Calculated properties

LAK on r2SCAN geometries gives a Ga atom (bonded to 4 O; 3.89 Å from the defect) at an O vacancy holding one H (charge +1; as H on metal; the missing O was bonded to 1 In and 2 Ga; nearest metals Ga at 1.7 Å, In at 2.2 Å, Ga at 2.5 Å, Zn at 3.0 Å and Ga at 3.5 Å) in low-density a-InGaZnO4 (ρ = 5.53 g/cm³) (remark: such values missed their lab check; a learned potential made the glass) a quadrupole coupling C_Q of ⁷¹Ga of -10.4 MHz. LAK on r2SCAN geometries predicts that a Ga atom (bonded to 5 O; 3.32 Å from the defect) at an O vacancy holding one H (charge -1; as H on metal; the missing O was bonded to 3 Ga; nearest metals Ga at 1.1 Å, Ga at 1.6 Å, Ga at 2.5 Å, Ga at 3.1 Å and Ga at 3.4 Å) in amorphous-phase Ga2O3 (remark: such values missed their lab check; a learned potential made the glass; metals trap two of the electrons, and in HSE06 such forms are almost never as stable as charge +1) has a quadrupole coupling C_Q of ⁷¹Ga of -15.1 MHz.